Calculated properties

With r²SCAN+rVV10, we obtain for the 5-cation-layer free-standing (111) slab of cubic P-43m HfO2 (H2O uptake: 4 per 44 Å² per face) (remark: not checked against measurements; the film left that phase as it relaxed, and what it became depends on the search; some molecules are loosely bound and turn easily; sensitive to the arrangement of H) a magnitude of the vacuum-level step across the film of 3.42 eV.